According to HSE06+D3(BJ), a 2D sheet of ThNAt [P4/nmm] (2 layers) has a theoretical band gap of 3.6 eV.